Computed values

tetragonal Ni3BiN (I-4m2) by r2SCAN+rVV10 -> mass density 8.58 g/cm^3, energy relative to competing phases 190 meV atom⁻¹, energy of cohesion 4.23 eV atom⁻¹, density of states at the Fermi energy 0.58 per eV per atom
monoclinic Cr2TiN2 (C2/m) by r2SCAN -> mass density 5.78 g/cm^3, energy of cohesion 5.28 eV atom⁻¹, density of states at the Fermi energy 0.303 per eV per atom
tetragonal zinc gallium telluride (I-42m) by r2SCAN+rVV10 -> mass density 5.67 g/cm^3, energy relative to competing phases 7 meV atom⁻¹, energy of cohesion 2.98 eV atom⁻¹ [experiment: ZnGa2Te4 (defect chalcopyrite, I-4): density 5.67 g/cm³ (structure uncertain)]
orthorhombic YSbSe4 (Pnma) by r2SCAN+rVV10 -> mass density 5.54 g/cm^3, energy relative to competing phases 16 meV atom⁻¹, energy of cohesion 4.02 eV atom⁻¹
cubic Ca3InSbTe3 (Pm-3m) by r2SCAN+rVV10 -> mass density 4.92 g/cm^3, energy relative to competing phases 269 meV atom⁻¹, energy of cohesion 3.68 eV atom⁻¹, density of states at the Fermi energy 0.48 per eV per atom
CrRuAl3 (Cmmm) by r2SCAN -> mass density 5.51 g/cm^3, energy relative to competing phases 108 meV atom⁻¹, energy of cohesion 4.56 eV atom⁻¹, density of states at the Fermi energy 0.22 per eV per atom
orthorhombic Sc3FeC4 (Immm) by r2SCAN -> mass density 4.41 g/cm^3, energy relative to competing phases -16 meV atom⁻¹, energy of cohesion 6.40 eV atom⁻¹, density of states at the Fermi energy 0.37 per eV per atom
orthorhombic CaMgIn2O5 (Cmcm) by r2SCAN -> mass density 5.74 g/cm^3, energy of cohesion 4.92 eV atom⁻¹
TiCrPt4 (Pmmm) by PBEsol -> mass density 16.82 g/cm^3, energy relative to competing phases 117 meV atom⁻¹, density of states at the Fermi energy 0.66 per eV per atom
monoclinic SrRu2Si (P21/m) by r2SCAN -> mass density 6.02 g/cm^3, energy relative to competing phases 87 meV atom⁻¹, energy of cohesion 5.16 eV atom⁻¹, density of states at the Fermi energy 0.50 per eV per atom
tetragonal Ti2MoFe4Sn (P4/mmm) by r2SCAN -> mass density 7.93 g/cm^3, energy relative to competing phases 158 meV atom⁻¹, energy of cohesion 4.64 eV atom⁻¹, density of states at the Fermi energy 0.73 per eV per atom
hexagonal Ni4SbAs3 (P-6m2) by r2SCAN -> mass density 8.11 g/cm^3, energy of cohesion 3.97 eV atom⁻¹, density of states at the Fermi energy 0.509 per eV per atom
orthorhombic HfSi2N4 (Pnma) by r2SCAN+rVV10 -> mass density 5.89 g/cm^3, energy relative to competing phases 60 meV atom⁻¹, energy of cohesion 6.56 eV atom⁻¹
monoclinic CrIr2O7 (P21/c) by r2SCAN+rVV10 -> mass density 8.62 g/cm^3, energy relative to competing phases 74 meV atom⁻¹, energy of cohesion 5.10 eV atom⁻¹, density of states at the Fermi energy 0.18 per eV per atom
monoclinic YCoMnO5 (C2/c) by r2SCAN+U -> mass density 5.16 g/cm^3, energy relative to competing phases 123 meV atom⁻¹
monoclinic Ag2Zn2SiO5 (P21/c) by r2SCAN -> mass density 5.22 g/cm^3, energy relative to competing phases 65 meV atom⁻¹, energy of cohesion 4.32 eV atom⁻¹